Computed values

According to r2SCAN, a Se_{Ag} center in silver sesquioxide (Ag2O3) in Fdd2 (25% Se doping) has a length of lattice vector a of 10.99 angstrom, a unit-cell edge length b of 13.53 angstrom, a c lattice constant of 3.677 angstrom, a mean distance between the dopant and its 4 nearest neighbours of 2.007 angstrom and a change in average atomic volume of 8.027 %.

At the HSE06 level, Cd3HgS4 in Pmn21 shows a length of lattice vector a of 8.357 angstrom, a unit-cell edge length b of 7.236 angstrom, a c lattice constant of 6.798 angstrom, a mass density of 5.381 g cm⁻³, an average nearest-neighbor distance ⟨dNN⟩ of 2.551 angstrom and a shortest nearest-neighbor distance of 2.547 angstrom.